When Ti₂CoN (Cmcm, #63) is calculated with SevenNet-l3i5 (machine-learned potential), the E_form is -1.0 eV atom⁻¹.